Simulation summary

compound; space group; functional; PDOS(EF) of zirconium 4d orbitals per eV per atom of Zr; PDOS(EF) of rhodium 4d orbitals per eV per atom of Rh; PDOS(EF) of indium 5s orbitals per eV per atom of In; PDOS(EF) of indium 5p orbitals per eV per atom of In
Zr6RhIn2; P-62m; r²SCAN; 1.17; 0.29; 0.024; 0.31